Calculated properties

Compound, Space group, Functional, Density of states within about 0.4 eV of the Fermi level [states/eV per atom]
TaWS4, P-6m2, LDA, 0.350